{"compound": "monoclinic Li₂TiS₃", "space_group": "C2/m, No. 12", "method": "a fit to the RPA's screening (on r2SCAN's bands)", "inverse range of the screening [Å⁻¹]": 1.27}
{"compound": "rhombohedral AlSiP", "space_group": "R3m, No. 160", "method": "a fit to the RPA's screening (on r2SCAN's bands)", "inverse range of the screening [Å⁻¹]": 1.21}
{"compound": "rhombohedral CO₂", "space_group": "R3̄c, No. 167", "method": "a fit to the RPA's screening (on r2SCAN's bands)", "inverse range of the screening [Å⁻¹]": 1.42}
{"compound": "AgInSi2As4", "space_group": "I-4", "method": "a fit to the RPA's screening (on r2SCAN's bands)", "inverse range of the screening [Å⁻¹]": 1.20}
{"compound": "BaAg2SiS4", "space_group": "I-42m", "method": "a fit to the RPA's screening (on r2SCAN's bands)", "inverse range of the screening [Å⁻¹]": 1.29}
{"compound": "orthorhombic Li₃Al₃SbAsTe₂Br₂", "space_group": "Pmm2, No. 25", "method": "a fit to the RPA's screening (on r2SCAN's bands)", "inverse range of the screening [Å⁻¹]": 1.12}
{"compound": "NiAs-type MgSe", "space_group": "P63/mmc", "method": "a fit to the RPA's screening (on r2SCAN's bands)", "inverse range of the screening [Å⁻¹]": 1.23}
{"compound": "orthorhombic Sr₂Nb₂SiO₇", "space_group": "Pmc2₁, No. 26", "method": "a fit to the RPA's screening (on r2SCAN's bands)", "inverse range of the screening [Å⁻¹]": 1.35}
{"compound": "rhombohedral Tl₃Zn₂Ta₃O₁₄", "space_group": "R3̄m, No. 166", "method": "a fit to the RPA's screening (on r2SCAN's bands)", "inverse range of the screening [Å⁻¹]": 1.37}
{"compound": "Zn2(N3)N", "space_group": "Pna21", "method": "a fit to the RPA's screening (on r2SCAN's bands)", "inverse range of the screening [Å⁻¹]": 1.34}